Compound, Symmetry, Method, Remark, Result
BaV3NS4, Cm, r²SCAN, -, largest atomic moment 1.56 μB; magnetisation 0.07 T; size of the spin polarisation at Fermi level 1 %
Mn2Co4Ga, R-3m, r²SCAN, -, largest atomic moment 3.21 μB; magnetisation 1.80 T; size of the spin polarisation at Fermi level 1 %; lead of parallel spins over the best other order 62 meV per magnetic atom
BeGeW2Te6, Cm, r²SCAN+rVV10, -, largest atomic moment 0.42 μB; magnetisation 0.05 T; size of the spin polarisation at Fermi level 17 %; lead of parallel spins over the best other order 5 meV per magnetic atom
Zr2CuSi, P21/m, r²SCAN, the magnetic order is undecided, largest atomic moment 0.12 μB; magnetisation 0.06 T; size of the spin polarisation at Fermi level 3 %; lead of parallel spins over the best other order 4 meV per magnetic atom
Ni3Fe5AlCr3O15N, Cm, r²SCAN, -, largest atomic moment 3.71 μB; magnetisation 0.00 T; lead of parallel spins over the best other order -232 meV per magnetic atom
Li4CrNbW2O12, P1, r²SCAN+U, -, largest atomic moment 2.39 μB; magnetisation 0.00 T; lead of parallel spins over the best other order -4 meV per magnetic atom
Cr2W2O9, Pmmn, r²SCAN, -, largest atomic moment 2.26 μB; magnetisation 0.00 T; lead of parallel spins over the best other order -15 meV per magnetic atom
Co2Sb2Se5, P21/m, r²SCAN+rVV10, -, largest atomic moment 1.90 μB; magnetisation 0.00 T; lead of parallel spins over the best other order -102 meV per magnetic atom